Calculated properties

1. Al3Li [No. 221], Li interstitial (Li_i), Li-Li dumbbell on the Li site, approximately along ⟨001⟩: RPBE + dilute-defect thermodynamics (remark: not checked against measurements) Arrhenius formation energy at 300 °C at exact stoichiometry 1.97 eV, apparent defect formation energy at 300 °C, 0.2 at.% excess Al 2.01 eV, apparent defect formation energy at 300 °C, 0.2 at.% excess Li 1.93 eV